Ru/o-Hf$_{0.5}$Zr$_{0.5}$O$_{2}$/Ru stack in short circuit ((111)-oriented Pca2_1 film, (0001)-oriented metal), 6 cation planes thick, ordered alloy, hcp Ru strained to fit the film, abrupt single-domain model, polarization counted from cubic fluorite, polarized from bottom to top, with one added O atom just under cation plane 3 from the bottom (by its place in the cubic fluorite), one per 45 Å², neutral cell / r²SCAN+rVV10 (remark: not checked against measurements; the defect may be spread over several sites) / defect-induced change in total Bader electron population of the bottom electrode's host atoms -0.71 / electrons transferred from defect to top-electrode atoms (Bader) -0.05 / Bader charge of the added O -1.32 e
ferroelectric orthorhombic (Pca2_1) Hf$_{0.5}$Zr$_{0.5}$O$_{2}$(111) sandwiched between short-circuited Ir(111) electrodes, 6 cation planes thick, ordered alloy, fcc Ir strained to fit the film, abrupt single-domain model, polarization counted from cubic fluorite, polarized from bottom to top, with one O vacancy just under cation plane 2 from the bottom (by its place in the cubic fluorite), on a site that is threefold in the bulk, one per 45 Å², neutral cell / r²SCAN+rVV10 (remark: not checked against measurements; the defect may be spread over several sites) / defect-induced change in total Bader electron population of the bottom electrode's host atoms 0.83 / electrons transferred from defect to top-electrode atoms (Bader) 0.03